{"formula": "Ir2PtAl2Co", "sg": "No. 139", "xc": "PBEsol", "volume per atom [Å³/atom]": 13.4}
{"formula": "LaTi2Ir2", "sg": "I4/mmm", "case": "neutral Ti interstitial, 25-atom cell", "xc": "r2SCAN+SOC", "density of states N(E) averaged over approximately EF ± 0.4 eV [states/eV per atom]": 0.772}
{"formula": "Mn2Fe3Co2", "case": "slab model of the (110) surface, about 11 Å thick (on the ordered crystal's own axes), with Pt for the outermost Co", "xc": "EV93", "density of states N(E) averaged over approximately EF ± 0.2 eV [states/eV per atom]": 1.127, "spin polarization P close to the Fermi level [%]": 8.72, "maximum local spin moment [Bohr magnetons]": 2.733}
{"formula": "LaIrAl3", "case": "slab model of the (100) surface, about 9 Å thick, with Ga for the outermost Al", "xc": "HISS+SOC", "theoretical band-gap energy [eV]": 0.00}
{"formula": "In2Ga4PAs5", "sg": "Cm", "case": "neutral As vacancy (site 2 of 5), 36-atom cell", "xc": "PBEsol+D3", "remark": "doubtful", "cell spin magnetic moment [Bohr magnetons]": 0.000, "maximum local spin moment [Bohr magnetons]": 0.000}
{"formula": "(101)-oriented RuNi2Al3 surface", "sg": "No. 123", "case": "11.2 Å film", "xc": "PBEsol", "density of states N(E) averaged over approximately EF ± 0.2 eV [states/eV per atom]": 0.567}
{"formula": "YB", "sg": "No. 166", "case": "Cl(B) center, 1 in 14", "xc": "r²SCAN", "lattice parameter a [angstrom]": 3.519, "unit-cell parameter c [angstrom]": 20.59, "average distance from the dopant site to its 3 nearest neighbors [angstrom]": 2.675, "change in cell volume per atom [%]": 6.791}
{"formula": "Sc2Pt4AlSi", "sg": "No. 38", "case": "Zn(Pt) center (next to 2 Al, 4 Pt, 4 Sc and 1 Si), 1 in 24", "xc": "PBEsol", "ΔE_sub [eV]": 1.26}
{"formula": "CaMgZn2Al2", "sg": "No. 164", "case": "Ga(Zn) center, 1 in 12", "xc": "PBEsol", "density of states N(E) averaged over approximately EF ± 0.4 eV [states/eV per atom]": 0.388}
{"formula": "(100)-oriented BaBi5 surface", "sg": "No. 71", "case": "10.1 Å film", "xc": "SCAN+rVV10", "remark": "doubtful", "density of states N(E) averaged over approximately EF ± 0.2 eV [states/eV per atom]": 0.487}
{"formula": "Ti2ZrCoRh2", "sg": "No. 107", "xc": "HSE06", "remark": "doubtful: it includes the strain energy of another functional's geometry", "enthalpy of mixing ΔH_mix from the P4/mmm end members Ti2ZrCo3 and Ti2ZrRh3 [meV/atom]": -108.8}
{"formula": "(001)-oriented VAlF5 surface", "sg": "No. 71", "case": "11.3 Å film", "xc": "HSE06", "ionization energy [eV]": 7.22}